First-principles data

formula; system; functional; shortest distance from the molecule's O to the surface's Mo [Å]; height of the precursor's Mo above the undisturbed layer's top heavy atom [Å]; net Bader charge of the adsorbed molecule [e]
clean (110) surface of molybdenum; "bis(acetylacetonato)dioxomolybdenum adsorbed on a full inhibitor layer of acetic acid (bound by AcOH → C2H3O* + O* + ½ H2; 3.9 per nm²), less one molecule per cell,, 1.54 nm² cell"; r²SCAN+rVV10; 2.05; -0.3; -1.10